Calculated properties

r2SCAN meta-GGA gives GaHfNiPd in F-43m a ρ of 11.46 g/cm^3, a nearest-neighbor distance averaged over all atoms of 2.689 angstrom, an a-axis length of 6.210 angstrom and an average distance from the Hf site to its 8 nearest neighbors of 2.689 angstrom. r2SCAN+D3(BJ) predicts that CrSiTe3 in R-3 (under uniaxial strain of +2.4% in the [1-100] direction, other dimensions fixed) has a softest optical mode frequency at q = 0 (negative if unstable) of 78.07 cm^-1. r2SCAN meta-GGA gives MoNb in Cmm2 an average volume per atom of 16.7 Å³/atom. r2SCAN meta-GGA predicts that ThCr2Si2-type As2LaNi2 (biaxially strained by +1.5% in the (001) plane) has a softest optical mode frequency at q = 0 (negative if unstable) of -38.13 cm^-1. HSE06 hybrid DFT gives HfPd6TiZn4 in I4/mmm (remark: doubtful: the cell and its end members may not have kept one structure) a mixing energy relative to TiPd3Zn2 and HfPd3Zn2 in the P4/mmm structure of 21.71 meV/atom. MACE-MPA-0 (machine-learned potential) predicts that BrLaO2Pb in I4mm has an average volume per atom of 22.6 Å³/atom. GGA-PBEsol predicts that K2PdS2 in Immm has an average volume per atom of 23.6 Å³/atom. r2SCANh gives Cs2Se4TlV in I-42m an average volume per atom of 36.0 Å³/atom. GFN1-xTB (tight binding) gives AgCu2I4 in I-4 a stiffness matrix element C33 of 27.71 GPa, a stiffness matrix element C44 of 11.27 GPa, a Poisson's ratio (Voigt–Reuss–Hill average) of 0.280, an isotropic aggregate VP of 2.296 km s⁻¹, a transverse sound velocity vt of the polycrystalline aggregate of 1.270 km s⁻¹ and an elastic Debye temperature θD of 131.6 K. GW (G0W0 from PBE) gives hexagonal K3Sb a calculated minimum direct band gap of 0.831 eV. Experiment gives it a band gap of 1.1 eV (α). OFR2 predicts that As2C2HfZr3 in P3m1 has a density of electronic states g(E) within roughly 0.2 eV on either side of the Fermi level of 0.507 states/eV per atom. RPA@PBEsol gives CoCuNi in P3m1 (remark: doubtful: it includes the strain energy of another functional's geometry) a ΔEf of 0.04 eV per atom. GGA-PBEsol predicts that Ge13Pb in I-4m2 has a stiffness matrix element C33 of 97.98 GPa, a stiffness matrix element C44 of 45.82 GPa, a Poisson's ratio (Voigt–Reuss–Hill average) of 0.249, an isotropic aggregate VP of 4.415 km s⁻¹, a transverse sound velocity vt of the polycrystalline aggregate of 2.552 km s⁻¹ and an elastic Debye temperature θD of 292.3 K. HSE06 hybrid DFT gives Au4Ga3Hf4In in P-43m (external pressure of 1 GPa) (remark: without LO-TO splitting) a highest-frequency Γ mode without LO–TO splitting of 196 cm^-1. PET-OMat-S (machine-learned potential) gives Br6MnNa2Sn in R3 a softest optical mode frequency at q = 0 (negative if unstable) of 47.50 cm^-1. r2SCAN meta-GGA predicts that P4V in C2/c (remark: without LO-TO splitting) has a highest-frequency Γ mode without LO–TO splitting of 499 cm^-1. GGA-PBEsol gives BiGaO3 in Cm (-1% biaxial strain in the (001) plane) an average volume per atom of 12.7 Å³/atom. EAM (force field) gives Ta3W2Zr in P4/mmm (+2% [001] uniaxial strain) a softest optical mode frequency at q = 0 (negative if unstable) of 77.79 cm^-1. GGA-PBEsol predicts that ScAl2CNO in R-3m (remark: without LO-TO splitting) has a highest-frequency Γ mode without LO–TO splitting of 745 cm^-1. HSE06 hybrid DFT predicts that ZnS in P3m1 (+1% biaxial strain in the (10-10) plane) has a calculated bandgap energy of 3.19 eV. When unstrained ZnS (phase not stated) is measured, the band gap is 3.6 eV (300 K). HSE06 hybrid DFT predicts that As7BGa6 in R3m has a me* of 0.12 mₑ. PET-OMAD-S (machine-learned potential) predicts that TeTi5 in Cmmm (external pressure of 8 GPa) has a softest optical mode frequency at q = 0 (negative if unstable) of 87.23 cm^-1. HSE06+BSE gives As2BaO8Zr in C2/m a binding energy E_bind of the lowest momentum-direct exciton of 1.019 eV, a spectral position of the lowest-energy bright exciton of 4.863 eV and an index of refraction n at a wavelength of 589 nm accounting for electron-hole attraction of 1.861. DFT-LDA predicts that RuCuAl4 in R-3m has a density of electronic states g(E) within roughly 0.2 eV on either side of the Fermi level of 0.369 states/eV per atom. GGA-PBEsol gives As2Mo in C2/m (external pressure of 10 GPa) a density of electronic states g(E) within roughly 0.2 eV on either side of the Fermi level of 0.308 states/eV per atom, a Hill shear modulus of 110.0 GPa, an E_VRH of 279.3 GPa, a Poisson's ratio (Voigt–Reuss–Hill average) of 0.270, an isotropic aggregate VP of 6.341 km s⁻¹ and a transverse sound velocity vt of the polycrystalline aggregate of 3.561 km s⁻¹. r2SCAN meta-GGA predicts that MgZnGe2As4 in I-4 (on the lattice of MgZnSi2As4) has a nearest-neighbor distance averaged over all atoms of 2.421 angstrom and an average distance from the Ge site to its 4 nearest neighbors of 2.405 angstrom. HSE06 hybrid DFT gives Na2YAgI5Br in P1 a ΔEf of -1.42 eV per atom. PET-OMat-S (machine-learned potential) predicts that BaYCa2Pt in P4/mmm has a softest optical mode frequency at q = 0 (negative if unstable) of 41.29 cm^-1. GGA-PBEsol gives Au4GeSc4Sn3 in P-43m a Hill shear modulus of 48.71 GPa, an E_VRH of 126.2 GPa, a highest zone-center phonon frequency of the computed cell of 243.2 cm^-1, a mixing energy relative to ScAuSn and ScAuGe in the F-43m structure of 9.263 meV/atom, a Poisson's ratio (Voigt–Reuss–Hill average) of 0.295 and an isotropic aggregate VP of 4.321 km s⁻¹. EAM (force field) gives Co3NiCu8 in P-3m1 (remark: without LO-TO splitting) a highest-frequency Γ mode without LO–TO splitting of 293 cm^-1. r2SCANh gives F4FeLi in Cmmm (+1.6% [100] uniaxial strain) a magnetic moment per atom of 0.00 μ_B/atom. r2SCAN meta-GGA predicts that Mg3Zn2 in Immm has an average volume per atom of 19.1 Å³/atom.